First-principles data

Formula & System & Theory & Remark & Lowest segregation energy, referenced to a substitutional site in bulk RhAl (negative values favour segregation) [eV] \\
\hline
Cl substituting for Rh at the Σ3 (112)[1-10] symmetric tilt grain boundary in CsCl-type RhAl & one solute atom per 0.87 nm² & RPBE & not checked against measurements & -1.46 \\